Compound	Case	Theory	Remark	Result
gaseous CaMe2	name: dimethylcalcium	ωB97M-V//ωB97X-D3(BJ)	-	energy change of the cation on relaxation from the neutral geometry -0.43 eV; energy change on structural relaxation of the anion after vertical electron attachment -0.10 eV
gaseous SnCl3(SMe)	name: trichloro(methanethiolato)tin	ωB97M-V//ωB97X-D3(BJ)	-	energy change of the cation on relaxation from the neutral geometry -0.46 eV; energy change on structural relaxation of the anion after vertical electron attachment -1.25 eV
gaseous TeBr	name: tellurium monobromide	ωB97M-V//ωB97X-D3(BJ)	-	energy change of the cation on relaxation from the neutral geometry -0.05 eV; energy change on structural relaxation of the anion after vertical electron attachment -0.11 eV
gaseous TiH2Cl	name: chlorodihydridotitanium	ωB97M-V//ωB97X-D3(BJ)	-	energy change of the cation on relaxation from the neutral geometry (with rearrangement) -1.79 eV; energy change on structural relaxation of the anion after vertical electron attachment -0.29 eV
gaseous Ni(OAc)2	name: bis(acetato)nickel	ωB97M-V//ωB97X-D3(BJ)	a ground state's spin is unsure	energy change of the cation on relaxation from the neutral geometry -1.09 eV; energy change on structural relaxation of the anion after vertical electron attachment -0.80 eV
gaseous BCl(OEt)	name: chloro(ethoxo)boron	ωB97M-V//ωB97X-D3(BJ)	-	energy change of the cation on relaxation from the neutral geometry -1.83 eV; change in anion energy upon optimization from the neutral structure to loosely bound fragments -0.76 eV
gaseous Zr(MeCp)Me	name: methyl(methylcyclopentadienyl)zirconium	ωB97M-V//ωB97X-D3(BJ)	-	energy change of the cation on relaxation from the neutral geometry -0.16 eV
gaseous SiCl2(NMe2)	name: dichloro(dimethylamido)silicon	ωB97M-V//ωB97X-D3(BJ)	-	energy change of the cation on relaxation from the neutral geometry -1.18 eV; energy change on structural relaxation of the anion after vertical electron attachment -1.14 eV
gaseous Nb(NH2)3	name: triamidoniobium	ωB97M-V//ωB97X-D3(BJ)	-	energy change of the cation on relaxation from the neutral geometry -0.77 eV
gaseous Ti(NH2)2	name: diamidotitanium	ωB97M-V//ωB97X-D3(BJ)	-	energy change of the cation on relaxation from the neutral geometry -0.18 eV; energy change on structural relaxation of the anion after vertical electron attachment -0.04 eV
gaseous GaH(AsH3)	name: (arsine)hydridogallium	ωB97M-V//ωB97X-D3(BJ)	-	energy change of the cation on relaxation from the neutral geometry -0.46 eV; energy change on structural relaxation of the anion after vertical electron attachment -0.04 eV
gaseous WFCl2	name: dichlorofluorotungsten	ωB97M-V//ωB97X-D3(BJ)	a ground state's spin is unsure	energy change of the cation on relaxation from the neutral geometry -0.39 eV; energy change on structural relaxation of the anion after vertical electron attachment -0.14 eV
gaseous GaH(NMe3)	name: hydrido(trimethylamine)gallium	ωB97M-V//ωB97X-D3(BJ)	-	energy change of the cation on relaxation from the neutral geometry -0.41 eV
gaseous BMe2(PH3)	name: dimethyl(phosphine)boron	ωB97M-V//ωB97X-D3(BJ)	-	energy change of the cation on relaxation from the neutral geometry -0.49 eV
gaseous Br2	name: bromine	ωB97M-V//ωB97X-D3(BJ)	-	energy change of the cation on relaxation from the neutral geometry -0.09 eV; energy change on structural relaxation of the anion after vertical electron attachment -1.27 eV
gaseous HfCl3(SMe)	name: trichloro(methanethiolato)hafnium	ωB97M-V//ωB97X-D3(BJ)	-	energy change of the cation on relaxation from the neutral geometry -0.53 eV; energy change on structural relaxation of the anion after vertical electron attachment -0.51 eV
gaseous C6F5	name: pentafluorophenyl radical	ωB97M-V//ωB97X-D3(BJ)	a ground state's spin is unsure; spin-contaminated	energy change of the cation on relaxation from the neutral geometry -0.35 eV
gaseous HfCl2(OtBu)	name: (tert-butoxo)dichlorohafnium	ωB97M-V//ωB97X-D3(BJ)	-	energy change of the cation on relaxation from the neutral geometry -0.28 eV; energy change on structural relaxation of the anion after vertical electron attachment -0.03 eV
gaseous RhCl2(OH)	name: dichloro(hydroxo)rhodium	ωB97M-V//ωB97X-D3(BJ)	a ground state's spin is unsure	energy change of the cation on relaxation from the neutral geometry -0.09 eV; energy change on structural relaxation of the anion after vertical electron attachment -1.18 eV
gaseous Ga(OH)3	name: trihydroxogallium	ωB97M-V//ωB97X-D3(BJ)	-	energy change of the cation on relaxation from the neutral geometry -0.81 eV
gaseous W(NMe2)	name: (dimethylamido)tungsten	ωB97M-V//ωB97X-D3(BJ)	-	energy change of the cation on relaxation from the neutral geometry -0.02 eV; energy change on structural relaxation of the anion after vertical electron attachment -0.19 eV
gaseous GeMeEt	name: ethyl(methyl)germanium	ωB97M-V//ωB97X-D3(BJ)	-	energy change of the cation on relaxation from the neutral geometry -0.43 eV; energy change on structural relaxation of the anion after vertical electron attachment -0.09 eV
gaseous Pd(O2CH)	name: (formato)palladium	ωB97M-V//ωB97X-D3(BJ)	-	energy change of the cation on relaxation from the neutral geometry -0.44 eV
gaseous BMe2(NHtBu)	name: (tert-butylamino)dimethylborane	ωB97M-V//ωB97X-D3(BJ)	-	energy change of the cation on relaxation from the neutral geometry -0.59 eV
gaseous MoCl3(PMe3)2	name: trichlorobis(trimethylphosphine)molybdenum	ωB97M-V//ωB97X-D3(BJ)	-	energy change of the cation on relaxation from the neutral geometry -0.86 eV; energy change on structural relaxation of the anion after vertical electron attachment -0.41 eV
gaseous SnMe(OMe)2	name: dimethoxo(methyl)tin	ωB97M-V//ωB97X-D3(BJ)	-	energy change of the cation on relaxation from the neutral geometry -1.02 eV; energy change on structural relaxation of the anion after vertical electron attachment -0.64 eV
gaseous BH2(OtBu)	name: (tert-butoxy)borane	ωB97M-V//ωB97X-D3(BJ)	-	energy change of the cation on relaxation from the neutral geometry -0.57 eV
gaseous AlMe2(OMe)	name: methoxodimethylaluminium	ωB97M-V//ωB97X-D3(BJ)	-	energy change of the cation on relaxation from the neutral geometry -0.71 eV
gaseous AsOF2	name: difluorooxoarsenic	ωB97M-V//ωB97X-D3(BJ)	spin-contaminated	energy change of the cation on relaxation from the neutral geometry -1.07 eV
gaseous WF5(OH)	name: pentafluoro(hydroxo)tungsten	ωB97M-V//ωB97X-D3(BJ)	-	energy change of the cation on relaxation from the neutral geometry -1.86 eV; energy change on structural relaxation of the anion after vertical electron attachment -0.72 eV
gaseous WF2	name: tungsten difluoride	ωB97M-V//ωB97X-D3(BJ)	a ground state's spin is unsure	energy change of the cation on relaxation from the neutral geometry -0.10 eV; energy change on structural relaxation of the anion after vertical electron attachment -0.30 eV
gaseous Al(OH)	name: hydroxoaluminium	ωB97M-V//ωB97X-D3(BJ)	-	energy change of the cation on relaxation from the neutral geometry -0.12 eV